Calculated properties

compound	system	functional	number of vacant N sites left	number of vacant O sites left	number of vacant Si sites left	number of atoms left out of place (interstitial, shifted or on another element's site)	number of atoms that took a like atom's site	final distance of the struck atom from its site [Å]
Si2N2O	primary Si recoil, sinoite structure, axes c < b < a, bonded to 3 N and 1 O, 200-atom cell at 0 K, kicked along [-0.32 1 -0.84], 36° from pointing at a bonded neighbour, on a line that passes 1.0 Å from the O atom 3.6 Å ahead, one trajectory after a recoil of 61.6 eV	r²SCAN molecular dynamics	0.00	0.00	0.00	2	1	2.9